Simulation summary

When free carriers (electrons) in rhombohedral Sb₂Se₃ is calculated with HSE06 + SOC, the highest power factor normalised by the relaxation time at 300 K with a Seebeck coefficient of magnitude no less than 100 microvolts per K is 1.4 ×10¹⁰ W/(m K² s) and the highest power factor normalised by the relaxation time at 600 K with a Seebeck coefficient of magnitude no less than 100 microvolts per K is 6.7 ×10¹⁰ W/(m K² s). When mobile holes (h⁺) in ZnYPO in No. 166 is calculated with HSE06 + SOC, the largest ratio of power factor to scattering time at 300 K is 10 ×10¹⁰ W/(m K² s), the largest ratio of power factor to scattering time at 600 K is 22 ×10¹⁰ W/(m K² s) and the largest ratio of power factor to scattering time at 900 K is 33 ×10¹⁰ W/(m K² s). We ran r2SCAN + SOC on mobile holes (h⁺) in Sr₆Se₅S in No. 12 and found that its largest ratio of power factor to scattering time at 300 K is 6.5 ×10¹⁰ W/(m K² s), its largest ratio of power factor to scattering time at 600 K is 18 ×10¹⁰ W/(m K² s) and its largest ratio of power factor to scattering time at 900 K is 32 ×10¹⁰ W/(m K² s). When electrons in Sr2GeN2 in Cmce is calculated with HSE06 + SOC, the largest ratio of power factor to scattering time at 300 K is 6.8 ×10¹⁰ W/(m K² s), the largest ratio of power factor to scattering time at 600 K is 15 ×10¹⁰ W/(m K² s) and the largest ratio of power factor to scattering time at 900 K is 24 ×10¹⁰ W/(m K² s).